Calculated properties

Ge(111) with 1 ML on-top H (one per top Ge) and 21.7 O/nm² adsorbed, 1.25 nm² surface cell by r2SCAN+rVV10 (remark: a rebuilt layer, which a real surface needn't reach; from a provisional projection) => initial mean ICOHP of intact Ge–Ge backbonds, surface Ge later bonded to 3 added O -5.31 eV, average back-bond ICOHP to Ge after surface modification (unbroken bonds, surface Ge with 3 added O) -5.62 eV
clean Si0.5Ge0.5(100)-p(2×2) with asymmetric dimers after uptake of 6.5 HF/nm², 1.23 nm² surface cell by r2SCAN+rVV10 (remark: a rebuilt layer, which a real surface needn't reach; from a provisional projection; one random arrangement of the alloy) => mean pre-modification ICOHP of the unbroken back bonds to Ge for a lifted surface Si atom that binds 3 added F -5.12 eV, post-modification average ICOHP of the intact back-bonds to Ge from a raised surface Si coordinated to 3 added F -6.30 eV